When Sb in solid solution in copper (Cu) [#225] is calculated with optB86b-vdW on r2SCAN geometries (remark: the same calculation in r2SCAN missed its lab check on differences between solutes), the Q_vac (equilibrium, from the most stable site) is 1.55 eV.

When dissolved Cd in Ta [Im-3m] is calculated with RPBE on r2SCAN geometries (remark: the same calculation in r2SCAN missed its lab check on differences between solutes), the Q_vac (equilibrium, from the most stable site) is 3.55 eV.

We ran RPBE on r2SCAN geometries on Sc in solid solution in ruthenium metal (Ru) [#194] (remark: the same calculation in r2SCAN missed its lab check on differences between solutes) and found that its Q_vac (equilibrium, from the most stable site) is 4.34 eV.

When dissolved Os in W [Pm-3n] is calculated with PBEsol on r2SCAN geometries (remark: the same calculation in r2SCAN missed its lab check on differences between solutes), the Q_vac (equilibrium, from the most stable site) is 7.03 eV.

When Mo in solid solution in gold (Au) [#225] is calculated with RPBE on r2SCAN geometries (remark: the same calculation in r2SCAN missed its lab check on differences between solutes), the Q_vac (equilibrium, from the most stable site) is 1.46 eV.

We ran RPBE on r2SCAN geometries on Sb in solid solution in hafnium (Hf) [#194] (remark: the same calculation in r2SCAN missed its lab check on differences between solutes) and found that its Q_vac (equilibrium, from the most stable site) is 2.92 eV.

We ran PBEsol on r2SCAN geometries on Ni in solid solution in aluminum (Al) [#225] (remark: the same calculation in r2SCAN missed its lab check on differences between solutes) and found that its Q_vac (equilibrium, from the most stable site) is 1.62 eV.